DFT (PBE) gives trigonal vanadium diselenide in P-3m1 (+6.75% [11-20]/[1-100] shear strain) an electronic DOS in a window of about ±0.4 eV centered on the Fermi energy of 0.643 states/eV per atom and a maximum spin magnetic moment on a single atom of 0.489 μ_B.